ruthenium monoaluminide (Pm-3m), beryllium-for-ruthenium substitution, rich limits from the elemental reference phases or the onset of spontaneous vacancy formation, neglecting secondary compound phases by DFT-r2SCAN (remark: not checked against measurements) => Be impurity formation energy in the Ru-rich limit, referenced to bulk Be 0.77 eV, Be impurity formation energy in the Al-rich limit, referenced to bulk Be -0.65 eV
interstitial Mo in amorphous Ta3N5, charge q = +6, EF − E_VBM = Eg/2, mean of the per-cell minimum-energy sites by PBEsol on r²SCAN geometries (remark: not checked against measurements; a learned potential made the glass) => dissolution energy relative to bulk Mo -2.90 eV, solution energy referenced to the isolated Mo atom -10.02 eV
NbB2 (P6/mmm), interstitial Au by PBEsol on r²SCAN geometries (remark: not checked against measurements; it pushes an atom of B off its site) => dissolution energy of Au, referenced to bulk Au 9.03 eV
tantalum(IV) carbide (Fm-3m), iron-for-tantalum substitution, rich limits from the elemental reference phases or the onset of spontaneous vacancy formation, neglecting secondary compound phases by PBEsol on r²SCAN geometries (remark: not checked against measurements) => Fe impurity formation energy in the Ta-rich limit, referenced to bulk Fe 2.21 eV, Fe impurity formation energy in the C-rich limit, referenced to bulk Fe 1.78 eV
interstitial Nb in amorphous Ta40W35Si25, relaxed from the largest voids, site-averaged by PBEsol on r²SCAN geometries (remark: not checked against measurements; a learned potential made the glass; the glass settled further at some sites) => dissolution energy relative to bulk Nb 1.21 eV
Ta2AlC (P63/mmc), F at a vacancy trap on the Ta sublattice, F coordination: 3 Al + 1 Ta, vacancy E_f included, F ref.: HF with H2 evolved, Ta ref.: pure element by r²SCAN+rVV10 on rescaled r²SCAN geometries (remark: not checked against measurements) => heat of solution without zero-point correction 2.89 eV, energy of solution corrected for zero-point vibrations using r2SCAN frequencies 2.83 eV
an extra Sn atom in amorphous SiO2 with one OH group to six Si, charge 0, mean over cells' lowest sites by DFT-r2SCAN (remark: not checked against measurements; the glass is a bond-switching model) => dissolution energy relative to bulk Sn 0.91 eV, solution energy referenced to the isolated Sn atom -2.22 eV
single Ge impurity in OSG (SiCOH) with a CH3/Si ratio of 1, charge q = +2, EF − E_VBM = Eg/2, mean of the per-cell minimum-energy sites by DFT-r2SCAN (remark: not checked against measurements; the glass is a bond-switching model) => dissolution energy relative to bulk Ge 4.99 eV, solution energy referenced to the isolated Ge atom 1.11 eV
TiSi2 (Cmcm), Y on Ti's site, rich limits set by the pure elements or spontaneous vacancies, ignoring other compounds by optB86b-vdW on r²SCAN geometries (remark: not checked against measurements) => Y impurity formation energy in the Ti-rich limit, referenced to bulk Y 1.00 eV, Y impurity formation energy in the Si-rich limit, referenced to bulk Y -0.69 eV
zirconium(IV) carbide (Fm-3m), cadmium-for-carbon substitution, rich limits from the elemental reference phases or the onset of spontaneous vacancy formation, neglecting secondary compound phases by DFT-r2SCAN (remark: not checked against measurements) => Cd impurity formation energy in the Zr-rich limit, referenced to bulk Cd 4.04 eV, Cd impurity formation energy in the C-rich limit, referenced to bulk Cd 5.18 eV
Ni2Al3 (P-3m1), vanadium-for-nickel substitution, rich limits from the elemental reference phases or the onset of spontaneous vacancy formation, neglecting secondary compound phases by RPBE on r²SCAN geometries (remark: not checked against measurements) => V impurity formation energy in the Ni-rich limit, referenced to bulk V 2.66 eV, V impurity formation energy in the Al-rich limit, referenced to bulk V 1.18 eV
interstitial Au in amorphous Ru50Ti50, relaxed from the largest voids, site-averaged by PBEsol on r²SCAN geometries (remark: not checked against measurements; a learned potential made the glass) => dissolution energy relative to bulk Au -0.08 eV
TaN (P-62m), Ir on Ta's site, the lowest of the inequivalent sites by PBEsol on r²SCAN geometries (remark: not checked against measurements; may not be converged with the cell's size) => Ir impurity formation energy, referenced to bulk Ir and bulk Ta 3.91 eV
isolated Ni atom dissolved in bond-switching-generated amorphous SiO2 of standard density, charge q = -1, EF − E_VBM = Eg/2, mean of the per-cell minimum-energy sites by HSE06 on r²SCAN geometries (remark: not checked against measurements; the glass is a bond-switching model) => solution energy referenced to the isolated Ni atom 1.02 eV
an extra Li atom in amorphous Mo2C, relaxed from the largest voids, mean over sites by PBEsol on r²SCAN geometries (remark: not checked against measurements; a learned potential made the glass) => dissolution energy relative to bulk Li 0.52 eV
Cu (Fm-3m), interstitial Br, most stable site, Br taken from HBr with release of H2 by RPBE on rescaled r²SCAN geometries (remark: not checked against measurements; the small cell strains the interstitial, raising its energy) => heat of solution without zero-point correction 5.55 eV, energy of solution corrected for zero-point vibrations using r2SCAN frequencies 5.57 eV